Simulation summary

formula	space group	method	remark	mixing enthalpy with respect to R-3m Te<sub>3</sub>As<sub>4</sub> and R-3m Te<sub>3</sub>P<sub>4</sub> [meV per atom]
Te<sub>6</sub>As<sub>7</sub>P	Pm	LDA	doubtful: it includes the strain energy of another functional's geometry	3.803
Te<sub>6</sub>As<sub>3</sub>P<sub>5</sub>	Pm	LDA	doubtful: it includes the strain energy of another functional's geometry	12.78